First-principles data

cubic AlAuFeTa (F$\bar{4}$3m, no. 216) was studied in LDA+SOC (remark: not the ground state), where its theoretical VBM–CBM gap equals 0.00 eV.
Within evGW@r²SCAN, Mg2Hg2Se3Te (P3m1) (+2% biaxial strain in the (0001) plane, other dimensions held) is found to have a theoretical VBM–CBM gap of 0.74 eV.
Within DD-r²SCANH, triclinic O$_{12}$Sc$_5$WY (P1, no. 1) (biaxial ε$_∥$ = -1%, (001) plane) is found to have a theoretical VBM–CBM gap of 5.43 eV.
Within DD-PBE0, tetragonal As$_2$CsMg$_4$P (P4/mmm, no. 123) (biaxial ε$_∥$ = -1%, (100) plane) is found to have a theoretical VBM–CBM gap of 2.10 eV.